DFT results

| Compound | Symmetry | System | Theory | Result |
|---|---|---|---|---|
| BiSb3Se2Te4 | Cm | sheet, 1 layer | PBE+D3(BJ) | mean distance to the nearest neighbour 2.980 Å; height between the outermost atoms 7.147 Å; lattice constant a 4.192 Å; lattice constant b 7.264 Å |
| Al6WTi | No. 12 | - | r2SCAN | density of states within about 0.4 eV of the Fermi level 0.239 states/eV per atom |